Pt3PdSi4 (space group Pm), neutral Si vacancy (site 2 of 4), 32-atom cell, from the pure elements | PET-MAD-S 1.6 (machine-learned potential) | E_f 0.86 eV
monoclinic AlGa2InP4 (space group Cm), neutral In-on-Al antisite defect, 32-atom cell, chemical potentials of the pure elements | r²SCAN+D3(BJ) (remark: doubtful: it includes the strain energy of another functional's geometry) | E_f 0.89 eV
β-TiCl3, neutral native Ti interstitial, 24-atom supercell, Ti-rich conditions | MACE-MPA-0 (machine-learned potential) (remark: doubtful: it includes the strain energy of another functional's geometry) | E_f 0.08 eV
L10 CoPt (space group P4/mmm), neutral Pt vacancy, 32-atom cell, Co-rich | MACE-MPA-0 (machine-learned potential) | E_f 1.80 eV
InGaAlAs3 (space group Pm), neutral As-on-Ga antisite (site 2 of 2), 24-atom cell, from the pure elements | WC (remark: doubtful: it includes the strain energy of another functional's geometry) | E_f 1.91 eV
monoclinic Si5GeN8 (space group Pm), neutral Si vacancy defect (site 1 of 5), 28-atom cell, chemical potentials of the pure elements | GGA-PBEsol | E_f 11.77 eV
hexagonal HfWS2Te2 (space group P-6m2), neutral Hf vacancy defect, 24-atom cell, chemical potentials of the pure elements | PET-MAD-S 1.6 (machine-learned potential) (remark: doubtful: it includes the strain energy of another functional's geometry) | E_f 6.18 eV
tetragonal BiOBr, neutral interstitial H, 24-atom cell, chemical potentials of the pure elements | r²SCAN+D4 (remark: doubtful: it includes the strain energy of another functional's geometry) | E_f 1.90 eV
rhombohedral NbTaLi2O6 (space group R3), neutral native O interstitial, 40-atom cell, chemical potentials of the pure elements | GGA-PBE (remark: doubtful: it includes the strain energy of another functional's geometry) | E_f 1.97 eV
Hf3ZrO8 (space group I-42m), neutral O vacancy (4-fold site), 24-atom cell, from the pure elements | revPBE (remark: doubtful: it includes the strain energy of another functional's geometry) | E_f 5.63 eV
La2I3Br3 (space group P3), neutral Br-on-I antisite, 24-atom cell, from the pure elements | GGA-PBEsol | E_f -0.52 eV
YGe2NbO8 (space group I-4), neutral O interstitial, 24-atom cell, from the pure elements | vdW-DF-cx (remark: doubtful: it includes the strain energy of another functional's geometry) | E_f 1.48 eV